Calculated properties

r²SCAN+rVV10 predicts that NbSe3 in P21/m (no spin) has a V/N of 22.4 Å^3/atom.
r²SCAN predicts that BiV₅Zr₃ in Ama2, orthorhombic has a V/N of 18.4 Å^3/atom.
r²SCAN+U predicts that CrAlO₃ in P321, trigonal has a V/N of 9.1 Å^3/atom.
r²SCAN gives GaSmRbH₇ in P2₁/c, monoclinic a V/N of 13.2 Å^3/atom.
r²SCAN gives Co₂Mo₂Zr₃Si₂ in P4/nmm, tetragonal a V/N of 16.4 Å^3/atom.
r²SCAN+U predicts that TiZrO₃ in Cc, monoclinic has a V/N of 12.1 Å^3/atom.
PBEsol gives Pd₇Ni₂Te in C2/m, monoclinic a V/N of 14.5 Å^3/atom.
r²SCAN predicts that MnW₄Si₂ in Cmme, orthorhombic has a V/N of 14.0 Å^3/atom.